Simulation summary

At the r²SCAN level, a sheet of TaSn2Se6 (space group C2/m) (1 layer) shows a density of states within about 0.2 eV of the Fermi level of 0.176 states/eV per atom.
At the PBEsol level, a (101)-oriented surface of tetragonal ordered MgIn0.8Al0.2 (space group No. 123) (9.4 Å film) shows a surface energy of 0.77 J/m2.
According to r²SCAN, a neutral Ga vacancy (4-fold site) in La2Ag4InGa3 (space group P-4m2) (30-atom cell, from the pure elements) has a defect formation energy of 1.44 eV.
According to r²SCAN, a (010)-oriented surface of monoclinic Hg2Zn3Se3Te2 (space group No. 8) (4.2 Å film) has a surface energy of 0.21 J/m2.